PBEsol run on (100) Re₂RuPtSi₂ surface (Pmn2₁), 3.9 Å thick finished: surface energy = 2.42 J/m²
PBEsol run on (010) PdNiTe₄ surface (C2/m), 8.0 Å thick finished: density of states within about 0.2 eV of the Fermi level = 0.634 states/eV per atom
HSE06@PBE run on (101̄0) MgCdSe₂ surface (P6₃mc), 11.2 Å thick finished: computed smallest direct gap = 1.994 eV
r²SCAN run on (001) AgCuSn surface (I4/mmm), 13.3 Å thick finished: density of states within about 0.2 eV of the Fermi level = 0.428 states/eV per atom